Computed values

| formula | space group | theory | result |
|---|---|---|---|
| monoclinic As5 Ca5 P3 | Cm, no. 8 | r2SCAN | mean distance from P to its nearest neighbour 2.191 Å; mean distance from As to its nearest neighbour 2.287 Å |
| K3BAsP | Cc | r2SCAN | mean distance from P to its nearest neighbour 1.762 Å; mean distance from As to its nearest neighbour 1.876 Å |
| monoclinic Bi4 P2 S1 Se3 | Cm, no. 8 | r2SCAN | mean distance from P to its nearest neighbour 2.189 Å |
| monoclinic P2 S1 Se2 | C2/m, no. 12 | rVV10 | mean distance from P to its nearest neighbour 2.269 Å |
| monoclinic Al2 As3 B4 P1 Sb2 | Cm, no. 8 | HSE06 | mean distance from P to its nearest neighbour 1.979 Å; mean distance from As to its nearest neighbour 2.164 Å |